DFT results

the reaction cyclo[CH2CH2CH2CHCHCH]* → chd* + H* on Mo(111), chd: 1,3-cyclohexadiene; r2SCAN+rVV10//rev-vdW-DF2 (remark: not checked against measurements); reaction energy (each species adsorbed separately) -0.48 eV
bare Ru(0001) slab, reaction [S]* + HfCl4 → Cl* + [S]HfCl3* at a full inhibitor layer of benzenethiol (bound by PhSH → C6H5* + S* + ½ H2; 1.9 per nm²), 1.57 nm² of surface per supercell; optB88-vdW//r2SCAN+rVV10 (remark: not checked against measurements; the separated products may be too high); reaction energy (from the separated reactants to the separated products) 3.98 eV